First-principles data

Task: estimate the PET-OMat-S (machine-learned potential) result for HgPAs in No. 160 (remark: doubtful: it relaxed to a cell whose proportions differ from the given one's by over 8%).
Answer: bulk modulus 15 GPa

Q: What does LDA give for PdSi₂ in No. 225?
A: The cell volume per atom is 15.6 Å³ per atom.

Q: What does r2SCAN give for CaAg2Se2 in P-3m1?
A: The orientationally averaged effective hole mass (harmonic average) is 0.631 mₑ.

Task: estimate the PBEsol result for InScZnSSe₃ in No. 1.
Answer: ΔEf -0.88 eV/atom

Task: estimate the HSE06 result for CrRbTe₂ in No. 160.
Answer: maximum zone-centre vibrational frequency of the computational cell 230.1 cm^-1 and largest on-site spin moment 3.508 μ_B

Q: What does LAK give for Co3CuN in Pm-3m?
A: The DOS within ~0.2 eV of EF is 0.282 states/eV per atom, the electron spin polarization in an energy window around EF is -67.68 % and the largest on-site spin moment is 1.829 μ_B.

Q: What does LDA give for RuPt in Pmma (remark: doubtful: it includes the strain energy of another functional's geometry)?
A: The ΔEf is 0.11 eV/atom.

Task: estimate the r2SCAN+D3(BJ) result for ScHAt2 in P63/mmc.
Answer: cell volume per atom 25.6 Å³ per atom

Task: estimate the PET-OMAD-S (machine-learned potential) result for Ga2AlPAs2 in I-4m2 (-0.8% biaxial strain in the (001) plane).
Answer: average lattice thermal conductivity at 300 K 31.63 W/(m·K), κL (⊥ c, 300 K) 34.72 W/(m·K) and κl,avg (300 K, no isotope scattering) 32.27 W/(m·K)

Q: What does r2SCAN give for Ga₂La₄Si₃Ge₃ in No. 5?
A: The ΔEf is -0.78 eV/atom.

Q: What does SCAN+rVV10 give for K₂RbFrOCl₂ in No. 107?
A: The cell volume per atom is 31.6 Å³ per atom.

Q: What does HSE06 give for SnLa₄Se₃ in No. 139 (+1.6% [100] uniaxial strain, lateral dimensions fixed)?
A: The DOS within ~0.2 eV of EF is 0.350 states/eV per atom, the total energy per atom referenced to zero strain is 3.505 meV/atom and the σ (uniaxial, tension positive) is 2.267 GPa.

Task: estimate the r2SCAN result for PtCoBaP₂ in No. 119.
Answer: magnetization M 0.32 μB per atom

Q: What does r2SCAN+D3(BJ) give for MgCsRbBr₃Cl in No. 44?
A: The effective mass of electrons is 0.38 mₑ.

Q: What does r2SCAN+D3(BJ) give for NaLiBeS2 in Ima2 (remark: doubtful: it includes the strain energy of another functional's geometry)?
A: The ΔH_mix relative to Na₂BeS₂ (Ibam) and Li₂BeS₂ (Ibam) is 24.63 meV/atom.

Q: What does PBEsol give for scheelite lutetium vanadate?
A: The average electronic part of the relative permittivity is 5.338, the n∞ (orientational average) is 2.310 and the birefringence (ne − no) is -0.123.

Q: What does AM05 give for SrCd₂Br₆ in No. 189?
A: The cell volume per atom is 27.7 Å³ per atom.

Task: estimate the optB88-vdW result for Al₂In₂N₃As in No. 25 (at the lattice parameters of Ga₂Al₂N₃As).
Answer: DOS within ~0.2 eV of EF 0.097 states/eV per atom

Q: What does r2SCAN give for RuNiSrGe₂ in No. 119 (+3% biaxial strain in (001), no Poisson relaxation) (remark: without LO-TO splitting)?
A: The highest phonon wavenumber at q = 0 (without LO–TO splitting) is 258 cm^-1.

Task: estimate the r2SCAN+D3(BJ)-ATM result for Al₃ScN₄ in No. 160 (under biaxial strain of +1.5% in the (0001) plane).
Answer: cell volume per atom 11.6 Å³ per atom

Q: What does PBEsol give for K2CsSbO4 in I-4 (remark: doubtful)?
A: The orientationally averaged effective hole mass (harmonic average) is 2.832 mₑ.

Q: What does LDA give for cadmium hafnate in No. 63?
A: The cell volume per atom is 11.8 Å³ per atom.

Task: estimate the PET-OMAD-S (machine-learned potential) result for GaInCu₂Te₂Se₂ in No. 1.
Answer: bulk modulus 56 GPa

Task: estimate the MACE-MPA-0 (machine-learned potential) result for Ga₂Ni₄ZrY in No. 187.
Answer: C44 52.93 GPa, Poisson's ratio (Voigt–Reuss–Hill average) 0.294, longitudinal acoustic velocity (polycrystalline average) 5.081 km s⁻¹, transverse sound velocity vt of the polycrystalline aggregate 2.743 km s⁻¹ and Debye temperature (elastic) 364.8 K

Q: What does BEEF-vdW give for TaRh in P4/mmm?
A: The DOS within ~0.2 eV of EF is 0.794 states/eV per atom, the average vF is 5.909 10⁵ m/s, the GH is 84.87 GPa, the isotropic Young's modulus in the Voigt–Reuss–Hill (VRH) scheme is 227.0 GPa, the C11 is 383.6 GPa and the C12 is 134.2 GPa.

Q: What does HSE06 give for VRh in Cmmm (-0.8% uniaxial strain along [001])?
A: The calculated band-gap energy is 0.00 eV.

Task: estimate the LDA result for niobium diboride in No. 141.
Answer: DOS within ~0.2 eV of EF 0.335 states/eV per atom

Q: What does PBEsol give for GaFeMn₄ in No. 12 (remark: doubtful)?
A: The cell volume per atom is 11.2 Å³ per atom.

Task: estimate the HSE06 result for CaHOAt in No. 12.
Answer: calculated band-gap energy 3.34 eV

Task: estimate the BEEF-vdW result for LiNaO₂ in No. 187.
Answer: ΔEf -1.12 eV/atom

Q: What does r2SCAN give for VZrSi in No. 129?
A: The lowest optical phonon frequency at Γ (imaginary shown as negative) is 151.9 cm^-1.

Q: What does mBEEF give for VZrSe₃Te in No. 156 (remark: doubtful: it includes the strain energy of another functional's geometry)?
A: The ΔEf is -0.98 eV/atom.